transition-state theory on optB88-vdW//r2SCAN+rVV10 run on clean Cu(111), reaction [C5H4N]* + Ru(dmbd)(CO)3 → [C5H4N]Ru(dmbd)(CO)2* + CO (Ru(dmbd)(CO)3 = tricarbonyl(2,3-dimethylbutadiene)ruthenium) at a full inhibitor layer of pyridine (bound by pyridine → C5H4N* + ½ H2; 4.7 per nm²), less one molecule per cell,, A = 1.48 nm², P = 10 Pa (remark: not checked against measurements; from a constrained structure, not a true saddle; with estimated vibrations) finished: log10 of the first-order rate constant for reaction of the adsorbed species, in s⁻¹, at 250 °C = -26.2
HISS run on oxygen vacancy near the a-Al₂O₃/a-In₃GaZn₂O₈ interface, mixed Ga/In/Zn coordination (1/1/1), 2.8 Å inside a-In₃GaZn₂O₈ from interface 2, E_F at the top of the a-In₃GaZn₂O₈ valence band, μ set by molecular O₂ (remark: one site in one model; includes a wider rearrangement of the stack; not converged with the cell's size; a lower structure may be missing; not checked against measurements) finished: formation energy (q = +2) = -2.79 eV
HSE06 ΔSCF on r2SCAN+rVV10 geometries run on bare GaAs (110) substrate, surface As atom (bonded to 3 Ga, and to Mo of the adsorbate; 0.3 Å below the adsorbate-free surface's top heavy atom) beside intact adsorbed MoO2Cl2, coverage = 0.74/nm2 (remark: its lab check passed, but had no case like this; its calibration, in a metal, may not carry over) finished: binding energy E_b of the arsenic 3d5/2 level with respect to the vacuum level of the surface without adsorbates (calibrated to one measured line) = 46.09 eV
r2SCAN+rVV10 run on hydrogenated amorphous SiC with 42 atomic percent hydrogen (simulated as Si₄₀C₄₄H₆₀), reaction Si-CH3 + H2O → Si-OH + CH4 of one molecule with one Si-CH3 bond, single representative site, Si-C length 1.88 Å, attacked Si coordination 1 H + 3 C, leaving C coordination 3 H + 1 Si, angles at C of 109, 111 and 115 deg to the bond (remark: barely checked against measurements; the glass is a bond-switching model; probably about 0.2 eV too low, to judge by coupled cluster on molecules) finished: transition-state energy relative to the gas-phase molecule and pristine glass = 2.32 eV, barrier height from the molecule's lowest-energy configuration adjacent to the bond = 2.30 eV
r2SCAN run on hydrogen interstitial in low-density a-InGaZnO₄ with a density of 5.24 g cm⁻³, 168-atom supercell, sample 3 (remark: a learned potential made the glass; the activation energy is too high, to judge by measurements) finished: long-range migration enthalpy E_m from the ground-state site, q = +1 = 1.08 eV
r2SCAN+rVV10 run on Si(100)-(2×1), with one Cl on each dimer atom, etch step (*Si)2(*SiCl)Si• + NF3(g) → (*Si)2(*SiCl)SiF + NF2(g) (the dangling bond taking F from NF3), 1.18 nm² cell finished: μ_⊥(TS) − μ_⊥(initial surface) per cell, positive toward the vacuum = 0.09 e Å, Hirshfeld charge at the saddle point on the Si atom taking part in the reaction = 0.06 e, Hirshfeld charge at the saddle point on the N atom taking part in the reaction = 0.21 e, Hirshfeld charge at the saddle point on the F atom taking part in the reaction = -0.13 e, post-reaction outward dipole of the simulation cell minus that of the pre-reaction surface (any gas-phase product excluded) = -0.07 e Å
PBE0-D3(BJ)/SMD//B3LYP-D4 run on aqueous Ga(OH)₂(H₂O)-OGa(OH)₂(H₂O) + H₂SO₄ reaction (Ga–O cleavage, Ga₂O₃ cluster model), pathway with the new ligand coordinating to the metal first, 3 additional explicit waters, preformed etchant complex at 1 mol/L (remark: this method missed its lab check; the change with temperature is unreliable; the metal has fewer neighbors than in many solids, so may react far more easily than its film; the metal may hold too few waters; ωB97M-V's barriers on metals are below measured ones; forms with a further bridge, which can be much lower, were left out) finished: log10 of the reaction rate per bond in 1/s from the Eyring equation at 80 °C with the preassociated etchant complex at 1 M = 4.4, log10 of the reaction rate per bond in 1/s from the Eyring equation at 160 °C with the preassociated etchant complex at 1 M = 5.9
harmonic transition-state theory on r2SCAN+rVV10//rev-vdW-DF2 run on AlHI₂(a) → AlI₂(a) + H(a) on NiAl(110)-Al/Ni (remark: the same calculation in rev-vdW-DF2 missed its lab check on barriers) finished: lg(k_fwd/s⁻¹) at 200 °C = 12.9, lg(k_fwd/s⁻¹) at 300 °C = 13.0, lg(k_fwd/s⁻¹) at 400 °C = 13.1, base-10 logarithm of the per-site reverse rate constant in s⁻¹ at 300 °C and unit coverages = 11.3, log10 of the probability of reaction per surface impingement from the gas at 300 °C = 0.0
r2SCAN+rVV10 run on Si(nPr)Cl3 adsorbed on TiN(111), with a full layer of NH in the places of the next N, coverage 1.08 per nm², intact (remark: not checked against measurements; an idealized termination) finished: adsorption energy, defined as E(adsorbate/surface) − E(surface) − E(free adsorbate) = -0.64 eV
r2SCAN run on yttrium monosilicide (YSi) (Cmcm, #63), off-center Cl_Y (remark: not checked against measurements) finished: relative formation energy of Cl (most stable site = 0) under extreme Y-rich conditions, at which a native defect forms at no energy cost = 5.82 eV, relative formation energy of Cl (most stable site = 0) under extreme Si-rich conditions, at which a native defect forms at no energy cost = 0.00 eV, ΔE_f relative to the most stable Cl site (midpoint chemical potentials) = 2.32 eV
ωB97M-V/C-PCM//B3LYP-D4 run on reaction in water in which HF, acting with acetic acid, cleaves the Si–O bond of a Si(OSiH₃)₂F-OSiH₃ cluster used to model SiO₂, associative reaction path, 1 M etchant as a preformed complex, 3 added explicit waters (remark: this method missed its lab check) finished: Gibbs free energy of the reactant complex relative to the separated reactants at 25 °C = 43.8 kJ mol⁻¹, ΔG_TS1 relative to the sum of the isolated reactants (Si–F bond making, T = 25 °C) = 58.2 kJ mol⁻¹, Gibbs free energy at 25 °C of adduct intermediate Int1 referenced to the infinitely separated reactants = 49.9 kJ mol⁻¹, ΔG(separated reactants → adduct Int2) at 25 °C = 52.7 kJ mol⁻¹, G(product complex) − G(separated reactants) at 25 °C = 37.8 kJ mol⁻¹
HSE06 on r2SCAN geometries run on Fd-3m Ge_(1−x)In_x with x = 1.85% (8.1×10²⁰ substitutional In atoms per cm³), neutral dopants on a regular lattice, r2SCAN cell of the dopant-free crystal, SOC off, L valley used for the CBM (remark: not checked against measurements) finished: number of free holes contributed by each dopant atom = 1
ωB97M-V//ωB97X-D3(BJ) run on homogeneous gas reaction in which Ni(CH₂CHCH₂)₂ and Si₂H₆ swap ligands to yield NiH(CH₂CHCH₂) and CH₂CHCH₂SiH₂SiH₃ finished: Eckart tunneling correction factor for the highest transition state at 100 °C = 1, Eckart tunneling correction factor for the highest transition state at 200 °C = 1, Eckart tunneling correction factor for the highest transition state at 300 °C = 1, Eckart tunneling correction factor for the highest transition state at 400 °C = 1
B2GP-PLYP-D3(BJ)//ωB97X-D3(BJ) run on gas-phase dissociation InMe2(iPr) → InMe(iPr) + CH3 (remark: not checked against measurements) finished: D_0 = 2.58 eV
r2SCAN run on amorphous mixed oxide of indium, gallium and zinc in the atomic proportions 10:1:1, O atom (bonded to 4 In; 3.06 Å from the defect) at interstitial H (charge +1; as a hydroxyl; nearest metals In at 2.5 Å, In at 2.6 Å, In at 2.6 Å, In at 2.9 Å and In at 3.1 Å) (remark: such values missed their lab check; a learned potential made the glass) finished: electric quadrupole coupling constant C_Q of the O-17 nucleus = 1.36 MHz, electric-field-gradient (EFG) asymmetry η = 0.77
PBEsol ΔSCF on r2SCAN+rVV10 geometries run on gaseous hydrogen peroxide (H2O2), O atom (bonded to H and O; one of 2 alike), isolated molecule finished: O 1s BE (vs. E_vac, one-point calibration to experiment) = 540.97 eV, O 1s BE shift from O with 2 bonded H neighbors in H₂O vapor = 1.07 eV
scalar-relativistic Hartree-Fock run on an isolated pair of neutral As and Ba atoms, lowest electronic state found, relative to the separate atoms (remark: not checked against measurements) finished: interaction potential at an internuclear distance of 0.3 Å = 10724.2 eV, interaction potential at an internuclear distance of 0.35 Å = 7296.4 eV, interaction potential at an internuclear distance of 0.4 Å = 5049.1 eV, interaction potential at an internuclear distance of 0.45 Å = 3560.5 eV, interaction potential at an internuclear distance of 0.5 Å = 2600.5 eV, interaction potential at an internuclear distance of 0.6 Å = 1487.1 eV
harmonic transition-state theory on rev-vdW-DF2 run on elementary step SiHCl₃* → SiCl₃* + H* on the Si termination of CoSi₂(111) at 9.0 nm⁻² Cl precoverage, cell cross-section 1.12 nm^2 (remark: this method missed its lab check on clean surfaces' barriers; the surface itself rearranges; the barrier may be too high, as the path starts above the reactants' lowest state; the layer rearranges into a higher form than its reference, and a lower one may exist; may include a further rebuilding of the surface; may be too fast, as any rise to the separated fragments isn't counted) finished: lg(k_fwd/s⁻¹) at 200 °C = -16.4, lg(k_fwd/s⁻¹) at 300 °C = -11.6, lg(k_fwd/s⁻¹) at 400 °C = -8.2
binary-encounter-Bethe (BEB) theory on Hartree-Fock orbitals with an ωB97M-V threshold run on gaseous Al(OEt), name: ethoxoaluminium (remark: not checked against measurements) finished: k_iz (Maxwellian, T_e = 2 eV) = 4.8e-16 m³/s, k_iz (Maxwellian, T_e = 3 eV) = 3.1e-15 m³/s, k_iz (Maxwellian, T_e = 5 eV) = 1.7e-14 m³/s, k_iz (Maxwellian, T_e = 10 eV) = 7.7e-14 m³/s
r2SCAN+rVV10 run on AlN glass, reaction Al-N + HBr → Al-Br + H-N of one molecule with one Al-N bond, at one 1.86 Å bond picked for a low transition state, with the attacked Al bonded to 4 N, and the leaving N to 4 Al at angles of 86°, 107° and 162° to the bond, before the molecule comes (remark: a learned potential made the glass) finished: Bader atomic charge Q of the attacked aluminum centre = 2.39 e, atoms-in-molecules (AIM) net charge of the leaving nitrogen = -2.41 e
ωB97M-V//ωB97X-D3(BJ) run on gaseous V(iPr)Cl3⁺, rearranged, cation of: trichloro(isopropyl)vanadium finished: GS spin multiplicity = 3
r2SCAN+rVV10 run on β-Si₃N₄(0001) bearing 6.0 NH₂ groups and 6.0 NH groups per nm², reaction N-H* + N-Si(SiCl3)Cl2* → (N)2Si(SiCl3)Cl* + HCl (later ligand exchange; following N-H* + Si2Cl6 → N-Si(SiCl3)Cl2* + HCl; the grafted Si is bonded to one NH of the surface; SiCl3 = trichlorosilyl), periodic surface cell, 1.50 nm² (remark: this method missed its lab check on barriers; may be largely strain; other bonds change too; the saddle may be that of another motion) finished: backward barrier from the adsorbed products = 0.87 eV, overall activation energy, largest rise from any state to a later one, with desorption included = 1.87 eV
LAK ΔSCF on r2SCAN geometries run on amorphous oxide of Ga and Zn in the atomic ratio 1:1, nearest metal to an H on metal at interstitial H (charge -1) (remark: not checked against measurements; a learned potential made the glass; some sites include a lasting rearrangement of the glass; most sites probably have a lower form) finished: dispersion (1 s.d.) of zinc 2p core-level shifts among the 6 such sites occupied by zinc = 0.33 eV
transition-state theory on rev-vdW-DF2//r2SCAN+rVV10 run on clean W(110), reaction Ru(acac)2(CO)2 → Ru(acac)(CO)2* + acac* (Ru(acac)2(CO)2 = bis(acetylacetonato)dicarbonylruthenium), A = 1.48 nm², P = 10 Pa (remark: this method missed its lab check on sticking probabilities; crowded by its periodic images; the saddle covers only part of the step) finished: log10 of the back-reaction rate constant in s⁻¹ at 250 °C = 12.3
ωB97M-V//r2SCAN+rVV10 run on ZnEt2 adsorbed on fluorinated bixbyite In2O3(111), with 3.4 bridging F per nm², coverage 0.56 per nm², intact (remark: not checked against measurements; at best metastable, as a reacted form is lower in r2SCAN+rVV10; a bond of the surface opens) finished: adsorption energy, defined as E(adsorbate/surface) − E(surface) − E(free adsorbate) = -1.22 eV
HSE06 on r2SCAN+rVV10 geometries run on polar orthorhombic (Pca21) ZrO2 with Ga on 6.25% of the cation sites and Ta on 6.25% of the cation sites, stress-free, one quasi-random Zr28Ga2Ta2O64 cell, uniform polarization reversal with oxygen crossing the cation planes, through Pbcm finished: calculated electronic band gap (at the transition state) = 5.28 eV
PBE0-D3(BJ) on r2SCAN+rVV10 geometries run on amorphous SiBCN (hydrogen content 8 at.%, cell composition Si₂₈B₂₄N₅₄C₈H₁₀), one CH4 molecule, one cell's permeation bottleneck, inside a 7 Si/2 B/9 N ring, center 1.58 Å from the nearest original glass atom position, tightest contact 1.57 Å from H to H (remark: not checked against measurements; the glass is a bond-switching model; for the intact gas, which may also react with the glass) finished: E_a for permeation (highest transition state on the easiest route through the glass vs. the free gas) = 0.65 eV, percolation barrier for diffusion through the glass, measured from the deepest site = 1.07 eV
CCSD(T)//ωB97X-D3(BJ) run on gas-phase dissociative electron attachment e⁻ + AlH2(NHMe) → AlH2 + NHMe⁻ (remark: not checked against measurements) finished: thermochemical onset at 0 K = 3.94 eV
ωB97M-V//ωB97X-D3(BJ) run on gaseous Ge(OH)(hfac), name: (hexafluoroacetylacetonato)(hydroxo)germanium finished: C 2p character of the added electron's orbital in the geometry-optimised anion = 64 %, O 2p character of the added electron's orbital in the geometry-optimised anion = 26 %, F 2p character of the added electron's orbital in the geometry-optimised anion = 5 %, root-mean-square (RMS) radius of the orbital occupied by the extra electron in the geometry-optimized anion = 1.9 Å
r2SCAN run on bcc Mo Σ11 (332)[11̄0] symmetric tilt grain boundary containing Si, lowest-energy site, one solute atom per 0.93 nm² finished: nearest Mo neighbor distance of the Si solute = 2.50 Å, Q_Bader(Si solute) = -0.65 e, Voronoi atomic volume of segregated Si = 15.0 Å³
LDA run on wurtzite Al0.67Sc0.33N with Ga on 8.33% of the cation sites, (0001) film at -1% biaxial strain, one quasi-random Al28Sc16Ga4N48 cell, lowest unconstrained path found for polarization reversal in 48 formula units (remark: not checked against measurements) finished: switching barrier E_b = 73.7 meV per formula unit
scalar-relativistic MP2 run on neutral Ru atom interacting with a neutral Te atom in vacuum, lowest state found, impact parameter b = 0, vs. E_cm (remark: not checked against measurements; far from CCSD(T), as second order isn't enough) finished: turning-point distance for a collision energy of 10 eV = 1.663 Å